We ran r2SCAN on KCoTaS3 [P2_1/m] and found that its mean Bader charge on potassium atoms is 0.82 e, its mean Bader charge on cobalt atoms is 0.43 e, its mean Bader charge on tantalum atoms is 1.96 e and its mean Bader charge on sulfur atoms is -1.07 e.

We ran r2SCAN on CsAgInF6 [Imma] and found that its mean Bader charge on cesium atoms is 0.95 e, its mean Bader charge on silver atoms is 1.30 e, its mean Bader charge on indium atoms is 2.19 e and its mean Bader charge on fluorine atoms is -0.74 e.

We ran r2SCAN on Ca8RhAg2 [C2/m] and found that its mean Bader charge on calcium atoms is 1.14 e, its mean Bader charge on rhodium atoms is -3.69 e and its mean Bader charge on silver atoms is -2.70 e.

When TiPd8Cu2 [C2/m] is calculated with r2SCAN, the mean Bader charge on titanium atoms is 1.62 e, the mean Bader charge on palladium atoms is -0.27 e and the mean Bader charge on copper atoms is 0.25 e.

When Rh4CuGa3 [Pmmm] is calculated with r2SCAN, the mean Bader charge on rhodium atoms is -0.56 e, the mean Bader charge on copper atoms is 0.22 e and the mean Bader charge on gallium atoms is 0.68 e.

We ran r2SCAN on CaGaAl [P4/nmm] and found that its mean Bader charge on calcium atoms is 1.32 e, its mean Bader charge on gallium atoms is -1.90 e and its mean Bader charge on aluminum atoms is 0.58 e.

We ran r2SCAN on Mg8Ir [I4/mmm] and found that its mean Bader charge on iridium atoms is -6.14 e.

When CaNi2In5 [Immm] is calculated with r2SCAN, the mean Bader charge on calcium atoms is 1.43 e, the mean Bader charge on nickel atoms is -0.66 e and the mean Bader charge on indium atoms is -0.02 e.

We ran r2SCAN+U on BiFeO3 [Pm] and found that its mean Bader charge on bismuth atoms is 1.94 e, its mean Bader charge on iron atoms is 1.86 e and its mean Bader charge on oxygen atoms is -1.27 e.

We ran r2SCAN on PtSiSb [P2_1/c] and found that its mean Bader charge on platinum atoms is -1.27 e, its mean Bader charge on silicon atoms is 0.91 e and its mean Bader charge on antimony atoms is 0.37 e.

We ran r2SCAN on SiO2 [C222] and found that its mean Bader charge on silicon atoms is 3.37 e and its mean Bader charge on oxygen atoms is -1.68 e.

We ran r2SCAN on Pd2AuSb [Fm-3m] and found that its mean Bader charge on palladium atoms is -0.15 e, its mean Bader charge on gold atoms is -0.25 e and its mean Bader charge on antimony atoms is 0.56 e.

When La4Ag2C [C2/m] is calculated with r2SCAN, the mean Bader charge on lanthanum atoms is 1.14 e, the mean Bader charge on silver atoms is -1.27 e and the mean Bader charge on carbon atoms is -2.01 e.

We ran r2SCAN+rVV10 on Rb4HgBi2 [R-3m] and found that its mean Bader charge on rubidium atoms is 0.73 e, its mean Bader charge on mercury atoms is -0.52 e and its mean Bader charge on bismuth atoms is -1.19 e.

When LiTlMnCl6 [P312] is calculated with r2SCAN+U+rVV10, the mean Bader charge on lithium atoms is 0.91 e, the mean Bader charge on thallium atoms is 1.42 e, the mean Bader charge on manganese atoms is 1.48 e and the mean Bader charge on chlorine atoms is -0.63 e.

When PdSi2P3 [Imm2] is calculated with r2SCAN, the mean Bader charge on palladium atoms is -0.13 e, the mean Bader charge on silicon atoms is 2.06 e and the mean Bader charge on phosphorus atoms is -1.33 e.

When Pd2Pt5B2 [P-1] is calculated with r2SCAN, the mean Bader charge on palladium atoms is 0.08 e, the mean Bader charge on platinum atoms is -0.29 e and the mean Bader charge on boron atoms is 0.65 e.

When C16H11NO2 [P-1] is calculated with r2SCAN+rVV10, the mean Bader charge on carbon atoms is 0.16 e, the mean Bader charge on hydrogen atoms is 0.11 e, the mean Bader charge on oxygen atoms is -1.19 e and the mean Bader charge on nitrogen atoms is -1.35 e.

We ran r2SCAN+rVV10 on C9H14Br2N4 [P2_1/m] and found that its mean Bader charge on carbon atoms is 0.55 e, its mean Bader charge on hydrogen atoms is 0.14 e, its mean Bader charge on nitrogen atoms is -1.34 e and its mean Bader charge on bromine atoms is -0.76 e.

When CsSrTiI6 [P1] is calculated with r2SCAN+U+rVV10, the mean Bader charge on cesium atoms is 0.83 e, the mean Bader charge on strontium atoms is 1.57 e, the mean Bader charge on titanium atoms is 1.66 e and the mean Bader charge on iodine atoms is -0.67 e.

We ran r2SCAN on Sc5Bi3 [Pnma] and found that its mean Bader charge on scandium atoms is 1.22 e and its mean Bader charge on bismuth atoms is -1.95 e.

We ran r2SCAN+rVV10 on C14H20CaO2 [Fdd2] and found that its mean Bader charge on calcium atoms is 1.52 e, its mean Bader charge on hydrogen atoms is 0.04 e, its mean Bader charge on carbon atoms is 0.00 e and its mean Bader charge on oxygen atoms is -1.15 e.

When Ti6TaIn5 [Cmmm] is calculated with r2SCAN, the mean Bader charge on titanium atoms is 0.91 e, the mean Bader charge on tantalum atoms is -0.80 e and the mean Bader charge on indium atoms is -0.93 e.

When Bi2Ge3Te6 [R3m] is calculated with r2SCAN+rVV10, the mean Bader charge on bismuth atoms is 0.70 e, the mean Bader charge on germanium atoms is 0.36 e and the mean Bader charge on tellurium atoms is -0.41 e.